First-principles data

According to PET-MAD-S 1.6 (machine-learned potential), SnGeSi4N8 [R3m] (remark: without LO-TO splitting) has a highest zone-center phonon of 922 cm-1.